PBEsol on HSE06 geometries predicts that a titanium atom occupying a hafnium lattice site paired with a tin atom occupying a hafnium lattice site (Ti_{Hf}–Sn_{Hf}) in monoclinic HfO2 (charge -1, spin 1/2, about C1 symmetry, nucleus: O with 3 Hf at 2.11 to 2.22 Å and 1 Ti at 2.19 Å, 2.19 Å from the atom with the most spin) has an isotropic ¹⁷O hyperfine coupling a of 0.79 MHz, an axial ¹⁷O hyperfine coupling b (A∥ = a + 2b) of -2.01 MHz and a net spin on the atom (in its Voronoi cell) of 0.015 electrons.